| crystal | symmetry | system | theory | remark | result |
|---|---|---|---|---|---|
| ordered In0.4Ga0.6P0.8Sb0.2 | Cm, #8 | +2.4% axial strain in the [010] direction | PET-OMat-S (machine-learned potential) | - | energy relative to the unstrained cell 3.754 meV/atom; uniaxial stress, positive in tension 2.059 GPa |
| Sn4CGe3 | P3m1, #156 | +3.6% [0001]/[1-100] shear strain | PET-OMat-S (machine-learned potential) | - | energy relative to the unstrained cell 2.472 meV/atom; shear stress 0.822 GPa |
| GaCuSi2O6 | R3, #146 | (0001) plane strained biaxially by +2%, remaining dimensions unchanged | GGA-PBEsol | - | energy relative to the unstrained cell 11.40 meV/atom; mean in-plane stress, positive in tension 10.89 GPa |
| CdAgCuGeSe2Te2 | P1, #1 | +1% axial strain in the [010] direction | r²SCAN | - | energy relative to the unstrained cell 0.258 meV/atom; uniaxial stress, positive in tension 0.318 GPa |
| MoMn2N | R3m, #160 | (11-20) plane strained biaxially by -1% | r²SCAN | doubtful | energy relative to the unstrained cell 2.142 meV/atom; mean in-plane stress, positive in tension -2.776 GPa |
| Hf2PtS2Se4 | Cm | +2% uniaxial strain along [001], other dimensions held | MACE-MPA-0+D3(BJ) (machine-learned potential) | - | energy relative to the unstrained cell 1.649 meV/atom; uniaxial stress, positive in tension 1.135 GPa |
| zinc monoxide (ZnO) | R3m, #160 | (10-10) plane strained biaxially by -1% | Tersoff (force field) | - | energy relative to the unstrained cell 1.369 meV/atom; mean in-plane stress, positive in tension -1.745 GPa |
| SrAuSn2 | Cmcm | -2% uniaxial strain along [100] | SevenNet-0 (machine-learned potential) | - | energy relative to the unstrained cell 0.608 meV/atom; uniaxial stress, positive in tension -0.350 GPa |
| Sn3Sr4O10 | I4/mmm, #139 | (100) plane strained biaxially by +0.8% | MACE-MPA-0 (machine-learned potential) | - | energy relative to the unstrained cell 1.610 meV/atom; mean in-plane stress, positive in tension 2.187 GPa |
| Al4Ga3Ba2Ge | P-4m2, #115 | (001) plane strained biaxially by +3% | r2SCAN+SOC | doubtful | energy relative to the unstrained cell 13.40 meV/atom |
| 4H-germanium | - | +1.5% [11-20]/[1-100] shear strain | SevenNet-l3i5 (machine-learned potential) | - | energy relative to the unstrained cell 0.443 meV/atom; shear stress 0.398 GPa |
| YbAsO4 | I41/amd | +3% uniaxial strain along [001], other dimensions held | r²SCAN | 4f levels left out | energy relative to the unstrained cell 11.11 meV/atom; uniaxial stress, positive in tension 9.497 GPa |
| Pd2W3 | I4/mmm, #139 | (110) plane strained biaxially by +3% | r²SCAN | doubtful | energy relative to the unstrained cell 8.206 meV/atom |
| Cu2Ag2EuBaGe4 | C222, #21 | +2% axial strain in the [001] direction | CHGNet 0.3.0 (machine-learned potential) | - | energy relative to the unstrained cell 0.467 meV/atom; uniaxial stress, positive in tension 0.358 GPa |
| ordered NbReS3.5Te0.5 | Pm, #6 | +1.5% axial strain in the [010] direction | MACE-MPA-0+D3(BJ) (machine-learned potential) | - | energy relative to the unstrained cell 1.329 meV/atom; uniaxial stress, positive in tension 1.491 GPa |
| carbon bisulfide (CS2) | Cmce, #64 | (010) plane strained biaxially by +3% | rVV10 | - | energy relative to the unstrained cell 1.278 meV/atom; mean in-plane stress, positive in tension 0.286 GPa |